Calculated properties

Formula; Symmetry; Case; Theory; Remark; Result; experimental value
tetragonal InGaAl2P4; P-4m2; neutral In vacancy, simulation box of 32 atoms; HSE; -; theoretical gap between filled and empty levels 0.000 eV; -
trigonal AsSeCl; P3m1; 2D sheet, 3L; mTASK; -; theoretical band gap 0.00 eV; -
Cd3Zn2SeTe4; I-4m2; (100) surface, 6.6 Å film; r²SCAN; -; surface energy 0.30 J/m2; -
Ta3MoGa2C2; P3m1; (11-20) surface, 7.7 Å film; HSE; -; density of states within about 0.2 eV of the Fermi level 0.407 states/eV per atom; -
SiS2; Pna21; -; GGA-PBEsol; -; formation energy -0.64 eV/atom; SiS2 (Ibam): formation enthalpy -250.6 kJ/mol (298 K)
orthorhombic In8PAs6Sb; Fmm2; Ge at the In position (next to 2 As, 1 P and 1 Sb), 1-in-16 replacement; PET-OMAD-S (machine-learned potential); -; substitution energy 0.59 eV; -
hexagonal TiPo (11-20); P6_3/mmc; 9.3 Å slab; r²SCAN; -; density of states within about 0.4 eV of the Fermi level 1.152 states/eV per atom; -
orthorhombic TaVPt6; Pmm2; -; OFR2; doubtful: it includes the strain energy of another functional's geometry; energy of mixing from VPt3 and TaPt3 in the Pmmn structure 4.983 meV/atom; -
monoclinic AuAlS2; C2/c; -; PET-MAD-S 1.6 (machine-learned potential); -; formation energy -0.84 eV/atom; -
trigonal Zr3RhCu2Al3; P31m; neutral B interstitial defect, simulation box of 27 atoms; r²SCAN; -; largest shift of a host atom 0.273 Å; -
Mg2Sn3O8; C2/m; -; GGA-PBEsol; -; volume 12.5 Å³/atom; -
CuAg2TaSSe3; Cm; -; BEEF-vdW; -; "hole mass (harmonic mean over directions) 1.052 m_e; energy of mixing from Ag3TaSSe3 and Cu3TaSSe3 in the R3m structure -7.827 meV/atom"; -